Calculated properties

1. Ca2P3Pd4 [I-4m2]: DFT-r2SCAN field gradient Vzz (Ca) 0.81 ×10²¹ V/m², field gradient's asymmetry (Ca) 0.66, quadrupole coupling size (Ca) 0.800 MHz, highest NQR line (Ca) 0.164 MHz
2. O5ScSr2Tl [Ima2]: DFT-r2SCAN field gradient Vzz (Sc) 6.34 ×10²¹ V/m², field gradient's asymmetry (Sc) 0.21, quadrupole coupling size (Sc) 33.7 MHz, highest NQR line (Sc) 7.19 MHz
3. B4Fe2Rh3Y2 [Fmmm]: DFT-r2SCAN field gradient Vzz (Y) 7.73 ×10²¹ V/m², field gradient's asymmetry (Y) 0.98, field gradient Vzz (Fe) -7.44 ×10²¹ V/m², field gradient's asymmetry (Fe) 0.35, field gradient Vzz (B) 0.73 ×10²¹ V/m², field gradient's asymmetry (B) 0.73
4. C16H28N2NiO10S4 [P-1]: r²SCAN+rVV10 field gradient Vzz (N) -2.46 ×10²¹ V/m², field gradient's asymmetry (N) 0.97, quadrupole coupling size (N) 1.22 MHz, highest NQR line (N) 1.21 MHz, field gradient Vzz (Ni) -13.3 ×10²¹ V/m², field gradient's asymmetry (Ni) 0.09
5. Ag2AuF [R3m]: DFT-r2SCAN field gradient Vzz (F) 6.28 ×10²¹ V/m², field gradient's asymmetry (F) 0.00
6. La6Ni3Zn [P2_1/m]: DFT-r2SCAN field gradient Vzz (Zn) 2.23 ×10²¹ V/m², field gradient's asymmetry (Zn) 0.86, quadrupole coupling size (Zn) 6.57 MHz, highest NQR line (Zn) 1.78 MHz
7. LaCu2Al [P63/mmc]: DFT-r2SCAN field gradient Vzz (La) -10.3 ×10²¹ V/m², field gradient's asymmetry (La) 0.00, quadrupole coupling size (La) 51.5 MHz, highest NQR line (La) 11.0 MHz, field gradient Vzz (Cu) 6.70 ×10²¹ V/m², field gradient's asymmetry (Cu) 0.00
8. CdO2Rb2 [Pbcn]: DFT-r2SCAN field gradient Vzz (Rb) 8.49 ×10²¹ V/m², field gradient's asymmetry (Rb) 0.49, quadrupole coupling size (Rb) 27.4 MHz, highest NQR line (Rb) 14.2 MHz, field gradient Vzz (Cd) -12.8 ×10²¹ V/m², field gradient's asymmetry (Cd) 0.65
9. MnPt2Zn [P4/mmm]: DFT-r2SCAN field gradient Vzz (Mn) -2.49 ×10²¹ V/m², field gradient's asymmetry (Mn) 0.00, quadrupole coupling size (Mn) 19.9 MHz, highest NQR line (Mn) 5.96 MHz, field gradient Vzz (Zn) -1.14 ×10²¹ V/m², field gradient's asymmetry (Zn) 0.00
10. ordered Sr0.5Ca0.5Y2S4 [R3m]: r²SCAN+rVV10 field gradient Vzz (Sr) -2.42 ×10²¹ V/m², field gradient's asymmetry (Sr) 0.00, quadrupole coupling size (Sr) 17.8 MHz, highest NQR line (Sr) 2.97 MHz, field gradient Vzz (Ca) -0.34 ×10²¹ V/m², field gradient's asymmetry (Ca) 0.00
11. BrCu6LuO8 [Fm-3m]: DFT-r2SCAN field gradient Vzz (Lu) 2.34 ×10²¹ V/m², field gradient's asymmetry (Lu) 0.55, quadrupole coupling size (Lu) 198 MHz, highest NQR line (Lu) 41.0 MHz, field gradient Vzz (Cu) -6.73 ×10²¹ V/m², field gradient's asymmetry (Cu) 0.11
12. Bi2CaO6 [P-31m]: DFT-r2SCAN field gradient Vzz (Ca) -0.03 ×10²¹ V/m², field gradient's asymmetry (Ca) 0.00, quadrupole coupling size (Ca) 0.030 MHz, highest NQR line (Ca) 0.006 MHz, field gradient Vzz (Bi) 14.1 ×10²¹ V/m², field gradient's asymmetry (Bi) 0.00